First-principles data

formula & symmetry & functional & result \\
\hline
BiSr6Sb2P & P21/c & r²SCAN+rVV10 & electron mass (at 2° from [10−1]) 0.20 m_e; electron mass (along b) 0.21 m_e; electron mass (at 22° from the normal to the bc plane) 0.23 m_e \\
Y6Sr7SeF30 & R-3 & r2SCAN & electron mass (in the ab plane) 18 m_e \\
Zn4RbAsP2 & P4/mmm & r2SCAN & electron mass (in the ab plane) 0.16 m_e; electron mass (along c) 14 m_e \\
C10H10O7 & P-1 & r²SCAN+rVV10 & electron mass (at 6° from a) 2.9 m_e; electron mass (at 21° from c) 5.3 m_e; electron mass (at 6° from the normal to the ac plane) 16 m_e \\
LaS3H3 & P63/m & r2SCAN & electron mass (in the ab plane) 1.2 m_e; electron mass (along c) 1.2 m_e \\
huntite CaMg3C4O12 & - & r2SCAN & electron mass (in the ab plane) 1.6 m_e; electron mass (along c) 2.1 m_e \\
Al2(AsO4)(OH)3 & C2/m & r2SCAN & electron mass (at 5° from a) 0.51 m_e; electron mass (along b) 0.54 m_e; electron mass (at 5° from the normal to the ab plane) 0.55 m_e \\
Ba2Ti6O11N2 & C2/m & r2SCAN & electron mass (along b) 1.6 m_e; electron mass (at 20° from [101]) 23 m_e \\